Relaxed structures from a DFT study of these cases:
- H2 adsorbed on a full inhibitor layer of 2,2,6,6-tetramethyl-3,5-heptanedione (enol) (bound by Hthd → C11H19O2* + ½ H2; 1.3 per nm²) on bare Mo(110)
- the reaction C11H19O2* + H2 → Hthd + H* at a full inhibitor layer of 2,2,6,6-tetramethyl-3,5-heptanedione (enol) (bound by Hthd → C11H19O2* + ½ H2; 1.3 per nm²) on bare Mo(110)

They can include metastable forms and reference structures, such as a clean host or a free molecule. Learned potentials proposed many of the starting structures, and made any amorphous part.

A slab (C11H20Mo88O2), relaxed in r2SCAN+rVV10 with the first 44 atoms held:
121
Lattice="12.9631 0 0 -6.1003 11.8623 0 0 0 27.5" pbc="T T F"
Mo 6.482 0 6
Mo 9.15 0.539 6
Mo 11.819 1.078 6
Mo 1.525 1.618 6
Mo 4.194 2.157 6
Mo 6.863 2.696 6
Mo 9.532 3.235 6
Mo -0.762 3.774 6
Mo 1.906 4.314 6
Mo 4.575 4.853 6
Mo 7.244 5.392 6
Mo -3.05 5.931 6
Mo -0.381 6.47 6
Mo 2.288 7.01 6
Mo 4.957 7.549 6
Mo 7.625 8.088 6
Mo -2.669 8.627 6
Mo 0 9.166 6
Mo 2.669 9.706 6
Mo 5.338 10.245 6
Mo -4.957 10.784 6
Mo -2.288 11.323 6
Mo 0 0 8.223
Mo 2.669 0.539 8.223
Mo 5.338 1.078 8.223
Mo 8.007 1.618 8.223
Mo 10.676 2.157 8.223
Mo 0.381 2.696 8.223
Mo 3.05 3.235 8.223
Mo 5.719 3.774 8.223
Mo 8.388 4.314 8.223
Mo -1.906 4.853 8.223
Mo 0.763 5.392 8.223
Mo 3.431 5.931 8.223
Mo 6.1 6.47 8.223
Mo 8.769 7.01 8.223
Mo -1.525 7.549 8.223
Mo 1.144 8.088 8.223
Mo 3.813 8.627 8.223
Mo 6.482 9.166 8.223
Mo -3.813 9.706 8.223
Mo -1.144 10.245 8.223
Mo 1.525 10.784 8.223
Mo 4.194 11.323 8.223
Mo 11.804 1.086 10.43
Mo 4.184 2.158 10.44
Mo 5.33 10.262 10.434
Mo 6.483 0.004 10.453
Mo 9.147 0.542 10.466
Mo 1.507 1.604 10.472
Mo 6.867 2.697 10.456
Mo 9.524 3.242 10.465
Mo -0.76 3.772 10.464
Mo 1.907 4.304 10.458
Mo 4.58 4.857 10.455
Mo 7.248 5.396 10.47
Mo 9.916 5.918 10.45
Mo -0.38 6.466 10.461
Mo 2.286 7.011 10.452
Mo 4.965 7.554 10.462
Mo 7.641 8.085 10.496
Mo -2.665 8.609 10.457
Mo -0.003 9.172 10.458
Mo 2.67 9.696 10.458
Mo -4.954 10.765 10.521
Mo -2.299 11.324 10.459
Mo 2.751 0.53 12.644
Mo 5.339 1.054 12.576
Mo 8.004 1.62 12.589
Mo 10.666 2.17 12.576
Mo 0.376 2.718 12.594
Mo 3.037 3.221 12.602
Mo 5.722 3.764 12.605
Mo 8.387 4.337 12.598
Mo -1.927 4.875 12.59
Mo 0.749 5.381 12.594
Mo 3.415 5.927 12.61
Mo 6.054 6.431 12.641
Mo -1.507 7.541 12.563
Mo 1.161 8.065 12.596
Mo 3.803 8.623 12.596
Mo -1.091 10.227 12.58
Mo 1.541 10.774 12.601
Mo 4.173 11.331 12.565
Mo 12.923 0.013 12.688
Mo 8.737 7.018 12.657
Mo 6.367 9.188 12.709
Mo -3.698 9.729 12.715
H 4.1 4.353 13.726
O 8.226 8.559 14.118
O -3.878 11.197 14.28
H 5.324 6.746 14.746
C 7.044 8.998 14.749
C 6.831 10.447 14.725
C -5.171 11.562 14.702
H 7.092 6.255 14.826
H 1.796 2.381 14.949
H 5.925 10.7 15.263
H -0.657 1.962 15.37
C 6.243 6.701 15.371
H 3.024 1.304 15.653
C 2.023 1.716 15.799
H 4.541 8.857 15.829
C 0.964 0.625 15.942
C 6.58 8.097 15.894
C -0.387 1.292 16.195
H 6.012 6.004 16.179
H 11.763 0.573 16.316
H 8.6 7.498 16.449
C 5.331 8.668 16.565
H 2.036 2.34 16.696
C 7.724 7.954 16.913
H -3.846 11.063 16.97
H -0.334 1.886 17.11
H 5.539 9.597 17.099
C -4.758 11.632 17.164
H 4.947 7.948 17.289
H 8.017 8.92 17.32
H -5.561 10.936 17.41
H 7.402 7.316 17.739
H 1.513 0.407 18.034

A slab (C11H20Mo88O2), relaxed in r2SCAN+rVV10 with the first 44 atoms held:
121
Lattice="12.9631 0 0 -6.1003 11.8623 0 0 0 27.5" pbc="T T F"
Mo 6.482 0 6
Mo 9.15 0.539 6
Mo 11.819 1.078 6
Mo 1.525 1.618 6
Mo 4.194 2.157 6
Mo 6.863 2.696 6
Mo 9.532 3.235 6
Mo -0.762 3.774 6
Mo 1.906 4.314 6
Mo 4.575 4.853 6
Mo 7.244 5.392 6
Mo -3.05 5.931 6
Mo -0.381 6.47 6
Mo 2.288 7.01 6
Mo 4.956 7.549 6
Mo 7.625 8.088 6
Mo -2.669 8.627 6
Mo 0 9.166 6
Mo 2.669 9.706 6
Mo 5.338 10.245 6
Mo -4.956 10.784 6
Mo -2.288 11.323 6
Mo 0 0 8.223
Mo 2.669 0.539 8.223
Mo 5.338 1.078 8.223
Mo 8.007 1.618 8.223
Mo 10.676 2.157 8.223
Mo 0.381 2.696 8.223
Mo 3.05 3.235 8.223
Mo 5.719 3.774 8.223
Mo 8.388 4.314 8.223
Mo -1.906 4.853 8.223
Mo 0.763 5.392 8.223
Mo 3.431 5.931 8.223
Mo 6.1 6.47 8.223
Mo 8.769 7.01 8.223
Mo -1.525 7.549 8.223
Mo 1.144 8.088 8.223
Mo 3.813 8.627 8.223
Mo 6.482 9.166 8.223
Mo -3.813 9.706 8.223
Mo -1.144 10.245 8.223
Mo 1.525 10.784 8.223
Mo 4.194 11.323 8.223
Mo 11.817 1.085 10.448
Mo 4.197 2.162 10.431
Mo 4.579 4.864 10.438
Mo -3.045 5.92 10.448
Mo 5.328 10.261 10.436
Mo 6.483 -0.001 10.459
Mo 9.156 0.536 10.466
Mo 1.511 1.601 10.478
Mo 6.867 2.695 10.46
Mo 9.531 3.241 10.47
Mo -0.758 3.775 10.468
Mo 1.907 4.305 10.452
Mo 7.246 5.398 10.471
Mo -0.384 6.467 10.46
Mo 2.281 7.005 10.452
Mo 4.961 7.549 10.462
Mo 7.637 8.077 10.496
Mo -2.675 8.609 10.458
Mo -0.014 9.173 10.456
Mo 2.664 9.692 10.457
Mo -4.954 10.755 10.503
Mo -2.297 11.321 10.455
Mo 2.751 0.587 12.587
Mo 5.331 1.053 12.606
Mo 8.031 1.625 12.624
Mo 10.67 2.171 12.588
Mo 0.384 2.702 12.629
Mo 3.063 3.244 12.572
Mo 5.735 3.746 12.605
Mo 8.418 4.357 12.588
Mo -1.917 4.884 12.602
Mo 0.759 5.404 12.594
Mo 3.405 5.914 12.586
Mo 6.03 6.376 12.649
Mo -1.523 7.551 12.575
Mo 1.129 8.07 12.604
Mo 3.77 8.609 12.596
Mo -1.115 10.235 12.584
Mo 1.523 10.772 12.603
Mo 4.164 11.339 12.556
Mo 8.735 7.036 12.667
Mo 6.333 9.144 12.693
Mo -3.741 9.749 12.725
Mo 6.816 11.838 12.718
H 6.417 2.219 13.719
O 8.154 8.573 14.131
O -4.209 11.301 14.124
C 6.932 8.949 14.744
H 5.512 6.469 14.761
C 6.649 10.382 14.766
C -5.446 11.554 14.754
H 0.194 2.493 14.934
H 1.976 2.15 14.978
H 7.322 6.243 14.957
H 5.713 10.572 15.275
C 6.399 6.595 15.429
C 1.035 2.083 15.534
H 4.378 8.513 15.606
C 6.487 8.045 15.893
C 0.728 0.646 15.954
H 11.525 0.878 16.035
H 6.196 5.916 16.26
H 2.826 0.246 16.38
H 1.12 2.738 16.405
C 5.112 8.459 16.418
C 12.359 0.651 16.706
H 8.523 7.874 16.66
C 1.859 0.169 16.879
H 5.136 9.422 16.93
C 7.527 8.14 17.02
H 4.762 7.714 17.136
H -4.389 10.991 17.172
H 6.067 11.557 17.197
H 7.563 9.154 17.42
H -0.578 1.42 17.48
H 1.886 0.78 17.784
H 7.262 7.464 17.836
